When rhombohedral Al4C3 (uniaxially strained by +3% along [11-20], zero transverse strain) is calculated with DFT-PBEsol, the calculated band-gap energy is 0.9 eV. As measured, unstrained Al4C3 (R-3m) has a band gap of 3.0 eV (approximate value).
We ran DFT-r2SCAN on Ag2BInS4 in #82 ((001) plane strained biaxially by +3%) and found that its calculated band-gap energy is 1.5 eV.
We ran DFT-HSE06 on HfScSi in #46 and found that its calculated band-gap energy is 0.0 eV.
We ran GW (G0W0@r2SCAN) on C3Si2Ti in #156 and found that its calculated band-gap energy is 1.9 eV.